DFT results

SiO₂ on strained Si₀.₇₅Ge₀.₂₅(001), lattice-matched in-plane to Si, Si dangling bond (backed by two Si and one Ge, a model of the Pb1 centre) near the interface, 1.0 Å into the Si0.75Ge0.25 from interface 1, total charge 0, reaction: Si-H + H′2 → Si-H′ + HH′ / r²SCAN (remark: one path at one site in one model; the same calculation in HSE06 missed its lab check) / initial-state energy EIS referenced to the isolated neutral passivated dangling bond and H₂(g): 0.11 eV / transition state (TS) energy with the non-interacting neutral passivated defect and H₂ gas molecule as the reference: 2.64 eV / energy of the final state with respect to the neutral passivated site alone and a free H₂ molecule: -0.03 eV
silicon dangling bond back-bonded to three nitrogen atoms near the interface of Si₃N₄ on polar Al₀.₂₅Ga₀.₇₅N faces, 5.1 Å into the amorphous Si3N4 from interface 2, the N face, (000-1), of Al0.25Ga0.75N against Si3N4, total charge 0, reaction: Si-H + H′2 → Si-H′ + HH′ / r²SCAN (remark: one path at one site in one model; not checked against measurements) / initial-state energy EIS referenced to the isolated neutral passivated dangling bond and H₂(g): 0.46 eV / transition state (TS) energy with the non-interacting neutral passivated defect and H₂ gas molecule as the reference: 2.74 eV
silicon dangling bond with three oxygen back bonds near the interface between SiO₂ and the polar surfaces of 4H-SiC, 4.6 Å into the amorphous SiO2 from interface 1, the Si face, (0001), of 4H-SiC against SiO2, total charge 0, reaction: Si-H + H′2 → Si-H′ + HH′ / r²SCAN (remark: one path at one site in one model; the same calculation in HSE06 missed its lab check) / initial-state energy EIS referenced to the isolated neutral passivated dangling bond and H₂(g): 0.00 eV / transition state (TS) energy with the non-interacting neutral passivated defect and H₂ gas molecule as the reference: 2.80 eV / energy of the final state with respect to the neutral passivated site alone and a free H₂ molecule: 0.03 eV
germanium dangling bond back-bonded to three germanium atoms near the interface of GeO₂ with Ge(001), 0.9 Å into the Ge from interface 1, total charge 0, reaction: Ge-H + H′2 → Ge-H′ + HH′ / HSE06 (remark: one path at one site in one model; not checked against measurements) / initial-state energy EIS referenced to the isolated neutral passivated dangling bond and H₂(g): 0.24 eV / transition state (TS) energy with the non-interacting neutral passivated defect and H₂ gas molecule as the reference: 3.14 eV / energy of the final state with respect to the neutral passivated site alone and a free H₂ molecule: 0.18 eV
N DB with two Si back bonds near the Si₂N₂O/(001) Si interface, 4.7 Å into the amorphous Si2N2O from interface 2, total charge 0, reaction: N-H + H′2 → N-H′ + HH′ / r2SCAN+rVV10 (remark: one path at one site in one model; not checked against measurements) / initial-state energy EIS referenced to the isolated neutral passivated dangling bond and H₂(g): 0.69 eV / transition state (TS) energy with the non-interacting neutral passivated defect and H₂ gas molecule as the reference: 3.40 eV / energy of the final state with respect to the neutral passivated site alone and a free H₂ molecule: 0.69 eV
SiO₂ on Si(001), Si dangling bond (backed by three Si, a model of the Pb1 centre) near the interface, 0.6 Å into the Si from interface 2, total charge 0, reaction: Si-H + H′2 → Si-H′ + HH′ / RPBE (remark: one path at one site in one model; the same calculation in HSE06 missed its lab check) / initial-state energy EIS referenced to the isolated neutral passivated dangling bond and H₂(g): 0.68 eV / transition state (TS) energy with the non-interacting neutral passivated defect and H₂ gas molecule as the reference: 3.06 eV / energy of the final state with respect to the neutral passivated site alone and a free H₂ molecule: 0.47 eV
gallium dangling bond back-bonded to three nitrogen atoms near the interface of SiO₂ on polar GaN faces, 0.7 Å into the GaN from interface 1, the Ga face, (0001), of GaN against SiO2, total charge 0, reaction: Ga-H + H′2 → Ga-H′ + HH′ / RPBE (remark: one path at one site in one model; an end point may not be fully relaxed; not checked against measurements) / initial-state energy EIS referenced to the isolated neutral passivated dangling bond and H₂(g): 0.85 eV